{"formula": "monoclinic ZrO2", "sg": "P21/c", "case": "Ca on Zr's site next to Ti on Zr's site, charge -1, spin 1/2, about C1 symmetry, nucleus: Zr with 7 O at 2.05 to 2.22 Å, 2.2 Å from the atom with the most spin", "xc": "PBEsol on HSE06 geometries", "remark": "this charge is never the stable one", "quadrupole coupling eQVzz/h of ⁹¹Zr [MHz]": -22.7, "net spin on the atom (in its Voronoi cell) [electrons]": -0.005}